r2SCAN+rVV10 gives an initially bare α-MoO3(010) slab carrying 10.8 adsorbed HCl per nm² (1.29 nm² surface cell) (remark: a rebuilt layer, which a real surface needn't reach; the slab may be too thin) a mean q_Bader(O) before modification, lifted surface O bonded to 2 added H atoms of -0.79 e, a mean Bader charge on the modified surface, lifted O bonded to 2 added H of -1.22 e, a mean intact O–Mo back-bond length prior to modification for a raised surface O atom that binds 2 added H of 2.180 Å and a d_avg of uncleaved oxygen–molybdenum back bonds once the surface is modified (lifted surface O carrying 2 added H) of 2.093 Å.